Calculated properties

[DFT-HSE06] HfZrO4 in No. 7, nearest-neighbor Al_Zr–W_Hf pair, polar orthorhombic phase, Hf and Zr in alternate (001) planes, charge +2, spin 1/2, about C1 symmetry, nucleus: Zr with 7 O at 2.05 to 2.53 Å, 2.53 Å from the atom with the most spin (remark: the isotropic part lacks core polarization): ⁹¹Zr dipolar hyperfine term T (A∥ = a_iso + 2T) = -0.71 MHz
[DD-PBE0 on HSE06 geometries] monoclinic ZrO2, W_Zr defect, charge -1, spin 3/2, about C1 symmetry, nucleus: Zr with 7 O at 2.05 to 2.27 Å, 3.18 Å from the atom with the most spin (remark: hardly checked against measurements for such a metal; the isotropic part lacks core polarization): ⁹¹Zr dipolar hyperfine term T (A∥ = a_iso + 2T) = -0.23 MHz
[r2SCAN on HSE06 geometries] ZrSiO4 in No. 141, nearest-neighbor F_O–La_Zr pair, charge -1, spin 1/2, about Cs symmetry, nucleus: Zr with 7 O at 2.14 to 2.35 Å and 1 F at 2.38 Å, with the most spin (remark: hardly checked against measurements for such a metal; this charge is never the stable one; the orbital term is left out, and may be large; the isotropic part lacks core polarization; in a test radical the isotropic part was over 25% off the all-electron value): ⁹¹Zr dipolar hyperfine term T (A∥ = a_iso + 2T) = 23.0 MHz
[DFT-HSE06] monoclinic HfO2, nearest-neighbor Lu_Hf–Zr_Hf pair, charge +1, spin 1, about C1 symmetry, nucleus: Zr with 7 O at 2.07 to 2.18 Å, part of the defect, 3.69 Å from the atom with the most spin (remark: the isotropic part lacks core polarization): ⁹¹Zr dipolar hyperfine term T (A∥ = a_iso + 2T) = -0.39 MHz